{"compound": "interstitial O at the Σ5 (210)[001] symmetric tilt grain boundary in CsCl-type NiAl", "system": "one solute atom per 0.73 nm²", "method": "DFT-r2SCAN", "remark": "not checked against measurements", "lowest segregation energy relative to an interstitial site in bulk NiAl (negative = favored) [eV]": -2.22}
{"compound": "interstitial N at the coincidence interface of NiAl(110) with two sheets of graphene", "system": "one solute atom per 1.04 nm², matched at 9:20 surface cells, rotated by 30°, graphene strained by 0.8% and -1.2%", "method": "r2SCAN+rVV10", "remark": "not checked against measurements; an idealized interface, with no sites tried inside the graphene", "lowest segregation energy relative to an interstitial site in bulk NiAl (negative = favored) [eV]": -1.82}